Computed values

ωB97M-V/SMD//B3LYP-D4 with no outer waters gives the aqueous [Cr(NH2OH)(OH)(H2O)4]²⁺ ion (octahedral, quartet, ligand bound by 1 O on N, protonated at amine N; ligand, in any protonation state: hydroxylamine) a Wiberg bond order from Cr to the ligand's O on N of 0.52, a Wiberg bond order from Cr to hydroxide of 0.63, a lowest Wiberg bond order from Cr to water of 0.26 and a highest Wiberg bond order from Cr to water of 0.32.